TlSrPbTaO6 in P21 / DFT-r2SCAN / average volume per atom 14.1 A^3/atom
Ru7B3 in #186, non-spin-polarized / DFT-r2SCAN / enthalpy of formation -0.14 eV atom⁻¹
TcCu2Cl6 in #148 / DFT-HSE06 / theoretical direct gap E_g^dir 1.93 eV
Bi5La3O8Te4 in #8 / r²SCAN+D4 / net spin moment 0.00 Bohr magnetons per atom